Computed values

one Bi atom on free-standing pristine monolayer 1H-WS2, at the transition state for passing through by r2SCAN+rVV10 -> distortion energy of the sheet 9.89 eV
O-deficient orthorhombic Pca2_1 Hf0.75Zr0.25O2 with uncompensated vacancies on 3.12% of the O sites, zero pressure, one Hf24Zr8O62 SQS by GGA-PBEsol (remark: not checked against measurements) -> average clamped static dielectric constant 23.4, mean electronic dielectric constant 5.71, static dielectric constant along the long a axis at fixed strain 20.8, constant-strain static dielectric constant, b-axis component 25.6, κ along the polar axis c (static, fixed strain) 23.8
m-ZrO2 (space group P21/c) with substitutional Y at 6.25% and Sc at 6.25% of cation sites plus charge-compensating vacancies at 3.12% of O sites, zero pressure, one Zr28Y2Sc2O62 SQS by r2SCAN+rVV10 -> average Bader charge of Y 2.25 e, average Bader charge of Zr 2.68 e, average Bader charge of Sc 2.10 e, average Bader charge of O -1.35 e
bare RuAl(110), surface Ru atom (bonded to 6 Al and 4 Ru, and to O and C of the adsorbate; 0.1 Å above the adsorbate-free surface's top heavy atom) beside reacted Co(CO)3(NO) (split into C2CoNO3 (on Al and Ru) and CO (on Ru)), coverage 1.00 per nm² by PBEsol ΔSCF on r2SCAN+rVV10 geometries (remark: its lab check passed, but had no case like this; other products may be lower) -> XPS chemical shift of Ru 3d5/2 from the substrate component 0.10 eV